DFT results

Task: estimate the GLLB-SC result for Ag5PS4Cl2 (space group Amm2).
Answer: orientationally averaged effective hole mass (harmonic average) 1.335 m_0